Calculations on a Ga atom (bonded to 4 O and 1 H; to 4 O without the defect; 1.90 Å from the defect) at interstitial H (charge -1; as H on metal; nearest metals Zn at 1.6 Å, Ga at 1.9 Å, Zn at 2.7 Å, Zn at 3.0 Å and Zn at 3.6 Å) in a-InGaZnO₄ with LAK on r2SCAN geometries (remark: such values missed their lab check; a learned potential made the glass; usually not the lowest form at this charge) yield a ⁷¹Ga C_Q of -23.9 MHz.